Computed values

According to HSE06 with spin-orbit coupling, tetragonal Tl$_{2}$CdSiSe$_{4}$ (space group I$\bar{4}$2m, No. 121) has a HSE06 direct–fundamental gap difference including SOC of 0.00 eV and an E$_{g}$(HSE06) − E$_{g}$(HSE06+SOC) of 0.22 eV.

At the HSE06 with spin-orbit coupling level, Tl2GeI4 (space group P21212) shows a HSE06 direct–fundamental gap difference including SOC of 0.04 eV and an E$_{g}$(HSE06) − E$_{g}$(HSE06+SOC) of 0.18 eV.

According to HSE06 with spin-orbit coupling, BeAs2 (space group I4122) has a HSE06 direct–fundamental gap difference including SOC of 0.03 eV and an E$_{g}$(HSE06) − E$_{g}$(HSE06+SOC) of 0.01 eV.

At the HSE06 with spin-orbit coupling level, orthorhombic indium oxyiodide (space group Pca2$_{1}$, No. 29) shows a HSE06 direct–fundamental gap difference including SOC of 0.00 eV and an E$_{g}$(HSE06) − E$_{g}$(HSE06+SOC) of 0.21 eV.

According to HSE06 with spin-orbit coupling, cubic Tl$_{3}$VSe$_{4}$ (space group I$\bar{4}$3m, No. 217) has a HSE06 direct–fundamental gap difference including SOC of 0.00 eV and an E$_{g}$(HSE06) − E$_{g}$(HSE06+SOC) of 0.08 eV.

According to HSE06 with spin-orbit coupling, PbSn3Se2S2 (space group Pm) has a HSE06 direct–fundamental gap difference including SOC of 0.17 eV and an E$_{g}$(HSE06) − E$_{g}$(HSE06+SOC) of 0.19 eV.

At the HSE06 with spin-orbit coupling level, alpha-NaFeO2-type SrHfN$_{2}$ shows a HSE06 direct–fundamental gap difference including SOC of 0.64 eV and an E$_{g}$(HSE06) − E$_{g}$(HSE06+SOC) of 0.06 eV.

According to HSE06 with spin-orbit coupling, alpha-molybdenum ditelluride has a HSE06 direct–fundamental gap difference including SOC of 0.24 eV and an E$_{g}$(HSE06) − E$_{g}$(HSE06+SOC) of 0.07 eV.